trigonal GeSi₇C₈ (space group P3m1, #156) by DFT (PBEsol) -> computed direct gap Eg,dir 3.225 eV
trigonal ScGaN₂ (space group P3m1, #156) by GW (G0W0@PBE) -> computed direct gap Eg,dir 3.204 eV